r2SCAN run on 3R-RhCuO2, (10-11) surface plane finished: specific surface energy = 1.70 J/m²
PBEsol run on ZnCo2Si [P4/mmm], (110) surface plane, spin-restricted finished: specific surface energy = 2.19 J/m²
r2SCAN run on Mg(IO3)2 [P21], (011) surface finished: specific surface energy = 0.44 J/m²
r2SCAN+rVV10 run on Ti3NiZn2 [P-3m1], (01-11) surface finished: specific surface energy = 2.21 J/m²
r2SCAN run on MnCoP2 [Pmc21], (110) surface finished: specific surface energy = 1.26 J/m²
r2SCAN run on HgLa2O2S2 [P42/nmc], (103) surface plane (remark: perhaps lowered by a distortion) finished: specific surface energy = 0.52 J/m²
r2SCAN run on Ga2Ag4Ba [I4/mmm], (110) surface plane finished: specific surface energy = 0.58 J/m²
r2SCAN run on half-Heusler PbAuEr, (111) surface plane finished: specific surface energy = 1.18 J/m²
r2SCAN run on MgAu2Ga [P63/mmc], (11-22) surface finished: specific surface energy = 1.03 J/m²
r2SCAN run on LiCuHfSe3 [Pnma], (100) surface finished: specific surface energy = 0.14 J/m²
r2SCAN run on Pd5Sr [P6/mmm], (10-11) surface plane finished: specific surface energy = 1.44 J/m²
r2SCAN run on inverse spinel Fe2NiO4 [Imma], (013) surface plane finished: specific surface energy = 1.57 J/m²
r2SCAN run on MoNb15B16 [Cmm2], (001) surface plane finished: specific surface energy = 3.40 J/m²
r2SCAN run on ThCr2Si2-type Co2ScSi2, (105) surface plane, spin-restricted finished: specific surface energy = 2.08 J/m²
r2SCAN+rVV10 run on InSbSe3 [R3m], (0001) surface plane finished: specific surface energy = 0.17 J/m²
r2SCAN run on V2LiN3 [Cmcm], (001) surface plane finished: specific surface energy = 0.62 J/m²